With DFT (r2SCAN), we obtain for Ru₂IrCuAl₂ (P4/mmm) a V/N of 13 Å³/atom.